Calculated properties

tetragonal MgAs2 (I4_122, tetragonal); r2SCAN + spin-orbit coupling; spin-splitting energy ΔE (VB): 0.00 meV; spin-splitting parameter α of the valence band: 0.12 eV Å; conduction-band spin splitting: 0.00 meV; conduction-band spin-splitting coefficient α: 0.09 eV Å